Calculated properties

Formula	Space group	Theory	Remark	Mixing energy relative to Ag$_5$Sn and Au$_5$Sn in the C2/m structure [meV/atom]
monoclinic Ag$_2$Au$_3$Sn	C2	WC	doubtful: it includes the strain energy of another functional's geometry	-34.44